Calculated properties

## InSeS in P21/c
an estimate of the branch point (r2SCAN+rVV10) results
E_CNL − EV: 0.66 eV

## SrCdAsF in P4/nmm
an estimate of the branch point (r2SCAN+rVV10) results
E_CNL − EV: -0.13 eV